Cd4SeS2Te (Cm) by LAK (remark: doubtful) → hole mass (harmonic mean over directions) 0.371 m_e
tetragonal Ti2Pt2InBi (I-42d, #122) by DFT (PBEsol) → hole mass (harmonic mean over directions) 0.736 m_e, shear modulus (Hill average) 48.17 GPa, Young's modulus (Hill average) 129.3 GPa, elastic constant C11 192.1 GPa, elastic constant C12 109.8 GPa